{"formula": "Ba₂GeO₂S₂", "sg": "P2₁/m, monoclinic", "case": "electron transport", "xc": "HSE06 + SOC", "highest power factor normalised by the relaxation time at 300 K with a Seebeck coefficient of magnitude no less than 100 microvolts per K [×10¹⁰ W/(m K² s)]": 3.8, "highest power factor normalised by the relaxation time at 600 K with a Seebeck coefficient of magnitude no less than 100 microvolts per K [×10¹⁰ W/(m K² s)]": 12, "highest power factor normalised by the relaxation time at 900 K with a Seebeck coefficient of magnitude no less than 100 microvolts per K [×10¹⁰ W/(m K² s)]": 28}
{"formula": "Sc₃InS₆", "sg": "R3, rhombohedral", "case": "at 600 K", "xc": "r2SCAN", "median heat-carrier MFP [nm]": 20, "median speed of heat-carrying phonons [km/s]": 2.9, "τ_median of heat-conducting phonons [ps]": 5.5}
{"formula": "K2CuVS4", "sg": "Fddd", "case": "at 300 K", "xc": "r²SCAN+rVV10", "cubic force at classical thermal amplitudes (% of harmonic)": 20, "four-phonon percentage of the total scattering rate of heat-carrying phonons": 18, "off-diagonal contribution to lattice thermal conductivity in percent": 14}
{"formula": "Pd₂GeO₆", "sg": "C2/m, monoclinic", "xc": "r²SCAN+rVV10", "vibrational free energy F_vib at T = 50 K [meV per atom]": 80, "vibrational free energy F_vib at T = 100 K [meV per atom]": 79, "vibrational free energy F_vib at T = 200 K [meV per atom]": 73, "vibrational free energy F_vib at T = 298 K [meV per atom]": 61, "vibrational free energy F_vib at T = 600 K [meV per atom]": -9, "vibrational free energy F_vib at T = 1000 K [meV per atom]": -155}